Calculated properties

* gas-phase dissociation SiMeCl → SiCl + CH3: CCSD(T)//ωB97X-D3(BJ) (remark: not checked against measurements) bond dissociation energy at 0 K 3.11 eV